First-principles data

At the r²SCAN+D3(BJ) level, C8H7Cl4N2O2 (No. 11) (at 4.5 GPa) (remark: doubtful: the cell may not be fully relaxed) shows a distance from hydrogen to the closest atom in its first coordination shell of 1.013 Å.

At the r²SCAN+D3(BJ) level, C2H5Cl (P21/c) shows a distance from hydrogen to the closest atom in its first coordination shell of 1.086 Å and a longest center-to-vertex distance in the H coordination polyhedron of 1.092 Å.